DFT results

DFT (r2SCAN) predicts that triclinic Nb2VMo8 (P1, #1) (remark: metallic, and in good metals electrons carry most of the heat) has a bulk over shear modulus of 2.36, a longitudinal sound speed of 6.35 km/s, a transverse sound speed of 3.30 km/s, a mean sound speed of 3.70 km/s, a Debye temperature of 439 K and a minimum lattice thermal conductivity of 1.1 W/(m K).

DFT (r2SCAN) gives cubic Sr4Nb3MoO12 (Im-3m, #229) a magnon bandwidth of 604 meV.

DFT (r2SCAN) gives Ti2TaB6 (P6/mmm) a mean Bader basin volume (Ti) of 8.3 Å³, a mean Bader basin volume (Ta) of 11.4 Å³ and a mean Bader basin volume (B) of 8.4 Å³.

DFT (r2SCAN) predicts that triclinic SrAgF6 (P-1, #2) has a bulk modulus of 49 GPa.